[HSE06 hybrid DFT] oxygen-vacancy–hydrogen complex near the interface of an amorphous Hf0.5Zr0.5O2 film on amorphous SiO2, 0.3 Å into the a-Hf0.5Zr0.5O2 from interface 1 (remark: one site in one model; shallow levels aren't counted; the passivant doesn't stay bonded at the defect; includes a wider rearrangement of the stack; its depth differs with its charge): energetically favored charge state with the Fermi level at the top of the valence band of amorphous Hf0.5Zr0.5O2 = 3 e, stable defect charge for the Fermi level at the bottom of the conduction band of amorphous Hf0.5Zr0.5O2 = -1 e